Calculated properties

According to RPA@r2SCAN, Ni2RhPdAsP (space group P4mm) (remark: doubtful: it includes the strain energy of another functional's geometry) has an energy relative to the composition-weighted average of Rh2Ni2AsP and Pd2Ni2AsP in their P4mm forms of -1.798 meV/atom.